| Compound | Symmetry | Method | Result |
|---|---|---|---|
| C5H4BrNO3 | Pna2_1, #33 | r²SCAN+rVV10 shifted to the HSE06 gap | RI (long-wavelength limit) 1.88; high-frequency dielectric constant ε∞ 3.54; 589 nm refractive index 1.99; long-wavelength birefringence 0.325; birefringence (λ = 589 nm) 0.408; V-number 8.7 |
| PrHIBr | P-3m1 | r²SCAN+rVV10 shifted to the HSE06 gap | RI (long-wavelength limit) 2.19; high-frequency dielectric constant ε∞ 4.80; 589 nm refractive index 2.28; long-wavelength birefringence 0.058; birefringence (λ = 589 nm) 0.073; V-number 19 |
| La2MgSiO6 | R-3 | r²SCAN shifted to the HSE06 gap | RI (long-wavelength limit) 2.01; high-frequency dielectric constant ε∞ 4.06; 589 nm refractive index 2.05; long-wavelength birefringence 0.016; birefringence (λ = 589 nm) 0.017; V-number 45 |
| RbUOBr4 | C2/m | r²SCAN+rVV10 shifted to the HSE06 gap | RI (long-wavelength limit) 1.89; high-frequency dielectric constant ε∞ 3.56; 589 nm refractive index 1.94; long-wavelength birefringence 0.129; birefringence (λ = 589 nm) 0.158; V-number 22 |
| CaCl6Mn2 | C2/m, #12 | r²SCAN+U+rVV10 shifted to the HSE06 gap | RI (long-wavelength limit) 1.77; high-frequency dielectric constant ε∞ 3.13; 589 nm refractive index 1.79; long-wavelength birefringence 0.036; birefringence (λ = 589 nm) 0.038; V-number 42 |
| Ba3BiCl3O3 | Pnma, #62 | r²SCAN+rVV10 shifted to the HSE06 gap | RI (long-wavelength limit) 1.84; high-frequency dielectric constant ε∞ 3.40; 589 nm refractive index 1.88; long-wavelength birefringence 0.023; birefringence (λ = 589 nm) 0.025; V-number 34 |
| ordered Rb0.5Na0.5O2 | P-1, #2 | r²SCAN shifted to the HSE06 gap | RI (long-wavelength limit) 1.58; high-frequency dielectric constant ε∞ 2.51; 589 nm refractive index 1.86; long-wavelength birefringence 0.275; birefringence (λ = 589 nm) 0.496; absorption threshold for vertical transitions at α = 1 μm⁻¹ 2.20 eV |
| CsInPo2 | I4/mcm | r²SCAN shifted to the HSE06 gap + spin-orbit coupling | RI (long-wavelength limit) 2.92; high-frequency dielectric constant ε∞ 8.53; 589 nm refractive index 3.12; long-wavelength birefringence 0.465; birefringence (λ = 589 nm) 0.833; absorption threshold for vertical transitions at α = 1 μm⁻¹ 1.26 eV |
| CrO7SbY2 | Imma, #74 | r²SCAN+U shifted to the HSE06 gap | RI (long-wavelength limit) 1.98; high-frequency dielectric constant ε∞ 3.92; 589 nm refractive index 2.02; long-wavelength birefringence 0.042; birefringence (λ = 589 nm) 0.047; V-number 40 |
| RbGaVF6 | P312 | r²SCAN+U shifted to the HSE06 gap | RI (long-wavelength limit) 1.42; high-frequency dielectric constant ε∞ 2.01; 589 nm refractive index 1.43; long-wavelength birefringence 0.008; birefringence (λ = 589 nm) 0.008; V-number 71 |
| Al6MnO19Si4 | P2_1/m, #11 | r²SCAN+U shifted to the HSE06 gap | RI (long-wavelength limit) 1.80; high-frequency dielectric constant ε∞ 3.23; 589 nm refractive index 1.86; long-wavelength birefringence 0.095; birefringence (λ = 589 nm) 0.136; V-number 12 |
| Cs2O8PdS2 | P-1, #2 | r²SCAN shifted to the HSE06 gap | RI (long-wavelength limit) 1.62; high-frequency dielectric constant ε∞ 2.64; 589 nm refractive index 1.65; long-wavelength birefringence 0.130; birefringence (λ = 589 nm) 0.160; V-number 29 |